1. OH-terminated a-SiO2, 4.1 OH/nm², etch step (*O)2Si(OH)2 + HF(g) + HF(g) → (*O)SiF(OH)2 + *OH + HF(g) (HF breaking the Si-O back bond, with a second HF as the proton's relay), initial d(Si–O) = 1.60, 1.63, 1.64, 1.64 Å at one Si site, 1.45 nm² supercell: ωB97M-V//r2SCAN+rVV10 (remark: not checked against measurements; one patch of a glass that a learned potential made; one site of one small amorphous model; the surface is metastable, as it has a lower form) initial-state coadsorption energy E_coads for both molecules (negative values indicate binding) -1.34 eV, E_rxn, isolated reactants to isolated products -0.42 eV, energy of the separated products relative to the separated reactants, at the most favourable site found -0.76 eV, ΔE_rxn (separated reactants → adsorbed products, before desorption) -0.69 eV
2. Cl-doped HfS2 (P3̅m1), 2.08% Cl_S, 6.2×10²⁰ cm⁻³, layered bulk crystal, periodically repeated neutral dopants, lattice parameters fixed at the undoped r2SCAN+rVV10 values: r2SCAN on r2SCAN+rVV10 geometries (remark: the same calculation in HSE06 missed its lab check) Δm*_opt/m*_opt due to SOC (rigid-band undoped host, same electron count) 0.0 %
3. amorphous In-Ga-Zn oxide (In:Ga:Zn = 1:4:1), O atom (bonded to 2 Ga and 1 Zn; 3.12 Å from the defect) at an O vacancy (charge +2; the missing O was bonded to 1 Ga and 2 Zn; nearest metals Ga at 2.2 Å, Zn at 2.4 Å, Zn at 2.6 Å, Ga at 3.2 Å and Ga at 3.5 Å): LAK on r2SCAN geometries (remark: such values missed their lab check; a learned potential made the glass; includes a lasting rearrangement of the glass) ¹⁷O QCC (C_Q) 6.27 MHz
4. Ta2AlC (space group P6_3/mmc), interstitial Zn (Zn_i) diffusion: PBEsol on r2SCAN geometries (remark: not checked against measurements) migration barrier within the (001) plane 0.53 eV, upper bound on the barrier to 3D long-range migration, Em 8.71 eV, transition-state solution energy of Zn, highest saddle, vs. elemental bulk Zn 1.92 eV
5. zinc-blende SiGe, substitutional Ni on the Si site (Ni_Si), an ordered alloy, charge +1, spin 1/2, about C3v symmetry, nucleus: Si with 4 Ge at 2.40 Å, 7.86 Å from the atom with the most spin, mean of 3 alike: HSE06 (remark: sensitive to the k-mesh; rough, as it's sensitive to the k-mesh; the isotropic part lacks core polarization) Si-29 contact hyperfine constant -3.20 MHz, axial component b of the ²⁹Si hyperfine tensor (A∥ = a + 2b) -1.00 MHz
6. gaseous TeCl(NEt2), name: chloro(diethylamido)tellurium: binary-encounter-Bethe (BEB) theory on G0W0 levels//ωB97X-D3(BJ) (remark: not checked against measurements) total EI cross section (10 eV) 0.722 Å², total EI cross section (12 eV) 1.76 Å², total EI cross section (15 eV) 4.59 Å², total EI cross section (20 eV) 9.88 Å², total EI cross section (30 eV) 17.1 Å², total EI cross section (50 eV) 22.5 Å²
7. amorphous Si3N4 slab with 4.3 F/nm² and 4.3 NH/nm² on its surface, N atom (bonded to H and 2 C, and to Si of the surface; donating an H bond to N) of intact adsorbed HNMe2, adsorption density 0.86 nm⁻²: HSE06 ΔSCF on r2SCAN+rVV10 geometries (remark: its lab check passed, but had no case like this; one small patch, and a learned potential made the glass; the surface is metastable, as it has a lower form) BE(N 1s) relative to E_vac of the surface prior to adsorption (single-line experimental calibration) 405.72 eV, XPS chemical shift of N 1s from the substrate component 2.81 eV
8. AlF3, recoiling Al atom, α-AlF3 structure, bonded to 6 F, 176-atom cell at 0 K, kicked along [0.3 0.7 -1 0.59], 9° from pointing at a bonded neighbour, on a line that passes 0.3 Å from the F atom 1.8 Å ahead, one trajectory after a recoil of 67.5 eV: r2SCAN molecular dynamics excess potential energy over the defect-free crystal at t = 406.86 fs 18.98 eV, excess potential energy over the defect-free crystal at t = 609.67 fs 12.23 eV